Simulation summary

low-density non-crystalline InGaZnO₄ (mass density 5.53 g/cm³), Zn atom (bonded to 4 O; 3.56 Å from the defect) at an O vacancy holding two H (charge +2; as one H on metal and a hydroxyl; the missing O was bonded to 1 In, 1 Ga and 1 Zn; nearest metals Zn at 1.9 Å, In at 2.1 Å, Ga at 2.7 Å, Zn at 3.4 Å and Zn at 3.4 Å) by DFT (r2SCAN) (remark: such values missed their lab check; a learned potential made the glass) => quadrupole coupling C_Q of ⁶⁷Zn 28.5 MHz, field-gradient asymmetry η 0.46
amorphous phase of In-Ga-Zn-O with 1:1:4 cation stoichiometry, Zn atom (bonded to 4 O; 3.59 Å from the defect) at interstitial H (charge +1; as a hydroxyl; nearest metals Zn at 2.5 Å, Zn at 2.5 Å, Zn at 2.6 Å, Zn at 2.7 Å and Ga at 3.2 Å) by HSE06 on r2SCAN geometries (remark: such values missed their lab check; a learned potential made the glass; the sign means little, as η is near 1) => quadrupole coupling C_Q of ⁶⁷Zn 14.3 MHz
amorphous oxide of In and Zn in the atomic ratio 1:5, Zn atom (bonded to 4 O; 3.75 Å from the defect) at interstitial H (charge -1; as H on metal; nearest metals Zn at 1.6 Å, In at 2.1 Å, Zn at 2.6 Å, Zn at 3.2 Å and Zn at 3.2 Å) by DFT (r2SCAN) (remark: such values missed their lab check; a learned potential made the glass; usually not the lowest form at this charge) => quadrupole coupling C_Q of ⁶⁷Zn 25.2 MHz, field-gradient asymmetry η 0.71
amorphous phase of In-Ga-Zn-O with 1:3:6 cation stoichiometry, Zn atom (bonded to 5 O; to 4 O without the defect; 3.63 Å from the defect) at an O vacancy (charge +2; the missing O was bonded to 1 Ga and 3 Zn; nearest metals Zn at 2.0 Å, Zn at 2.5 Å, Zn at 2.7 Å, Ga at 2.8 Å and Ga at 3.1 Å) by DFT (r2SCAN) (remark: such values missed their lab check; a learned potential made the glass; includes a lasting rearrangement of the glass) => quadrupole coupling C_Q of ⁶⁷Zn 23.0 MHz, field-gradient asymmetry η 0.46
amorphous oxide of In and Zn in the atomic ratio 1:3, Zn atom (bonded to 4 O; 3.31 Å from the defect) at interstitial H (charge -1; as H on metal; nearest metals Zn at 1.7 Å, Zn at 1.7 Å, Zn at 2.9 Å, In at 2.9 Å and Zn at 3.1 Å) by LAK on r2SCAN geometries (remark: such values missed their lab check; a learned potential made the glass; usually not the lowest form at this charge) => quadrupole coupling C_Q of ⁶⁷Zn 19.3 MHz
amorphous oxide of Ga and Zn in the atomic ratio 1:5, Zn atom (with a share of the trapped electrons; neighbours O at 2.02, 2.03 and 2.10 Å; nearest metal Ga at 2.52 Å; 1.68 Å from the defect) at an O vacancy (charge 0; the missing O was bonded to 1 Ga and 2 Zn; nearest metals Ga at 1.6 Å, Zn at 1.7 Å, Zn at 2.4 Å, Zn at 2.8 Å and Zn at 2.8 Å) by LAK on r2SCAN geometries (remark: such values missed their lab check; a learned potential made the glass) => quadrupole coupling C_Q of ⁶⁷Zn 11.6 MHz, field-gradient asymmetry η 0.20
amorphous phase of In-Ga-Zn-O with 1:1:2 cation stoichiometry, Zn atom (bonded to 4 O; 3.63 Å from the defect) at interstitial H (charge -1; as a hydroxyl; nearest metals Zn at 2.3 Å, Zn at 2.4 Å, In at 2.5 Å, Ga at 2.6 Å and Ga at 2.8 Å) by LAK on r2SCAN geometries (remark: such values missed their lab check; a learned potential made the glass; it may ionize in a larger cell; metals trap two of the electrons, and in HSE06 such forms are almost never as stable as charge +1; the sign means little, as η is near 1) => quadrupole coupling C_Q of ⁶⁷Zn -35.2 MHz
amorphous phase of In-Ga-Zn-O with 5:1:6 cation stoichiometry, Zn atom (bonded to 5 O; 2.70 Å from the defect) at interstitial H (charge -1; as a hydroxyl; nearest metals In at 2.5 Å, In at 2.6 Å, Zn at 2.6 Å, Zn at 2.7 Å and In at 2.9 Å) by LAK on r2SCAN geometries (remark: such values missed their lab check; a learned potential made the glass; it may ionize in a larger cell; metals trap two of the electrons, and in HSE06 such forms are almost never as stable as charge +1; includes a lasting rearrangement of the glass) => quadrupole coupling C_Q of ⁶⁷Zn -14.4 MHz
amorphous phase of In-Ga-Zn-O with 2:1:1 cation stoichiometry, Zn atom (bonded to 5 O at 1.96 to 2.48 Å), defect-free, quenched sample 1 by HSE06 on r2SCAN geometries (remark: such values missed their lab check; a learned potential made the glass) => quadrupole coupling C_Q of ⁶⁷Zn -11.1 MHz
amorphous phase of In-Ga-Zn-O with 3:1:2 cation stoichiometry, Zn atom (bonded to 4 O; 2.86 Å from the defect) at an O vacancy (charge +2; the missing O was bonded to 1 In and 2 Zn; nearest metals Zn at 2.2 Å, In at 2.6 Å, Zn at 2.9 Å, Zn at 3.2 Å and In at 3.2 Å) by DFT (r2SCAN) (remark: such values missed their lab check; a learned potential made the glass) => quadrupole coupling C_Q of ⁶⁷Zn -21.4 MHz, field-gradient asymmetry η 0.78
amorphous oxide of Ga and Zn in the atomic ratio 1:1, Zn atom (bonded to 4 O; 3.47 Å from the defect) at interstitial H (charge -1; as a hydroxyl; nearest metals Ga at 2.3 Å, Zn at 2.5 Å, Zn at 2.8 Å, Zn at 2.9 Å and Zn at 3.0 Å) by LAK on r2SCAN geometries (remark: such values missed their lab check; a learned potential made the glass; metals trap two of the electrons, and in HSE06 such forms are almost never as stable as charge +1; includes a lasting rearrangement of the glass) => quadrupole coupling C_Q of ⁶⁷Zn -32.2 MHz
amorphous phase of In-Ga-Zn-O with 5:1:3 cation stoichiometry, Zn atom (bonded to 4 O at 1.95 to 2.05 Å), defect-free, quenched sample 1 by r2SCAN with semicore states (remark: such values missed their lab check; a learned potential made the glass) => quadrupole coupling C_Q of ⁶⁷Zn 17.9 MHz
amorphous In-Ga-Zn oxide (In:Ga:Zn = 1:3:2), Zn atom (bonded to 4 O; 3.05 Å from the defect) at an O vacancy (charge +2; the missing O was bonded to 3 Ga; nearest metals Ga at 1.9 Å, Ga at 1.9 Å, Ga at 2.4 Å, Zn at 2.7 Å and Zn at 3.1 Å) by HSE06 on r2SCAN geometries (remark: such values missed their lab check; a learned potential made the glass; the sign means little, as η is near 1) => quadrupole coupling C_Q of ⁶⁷Zn -30.0 MHz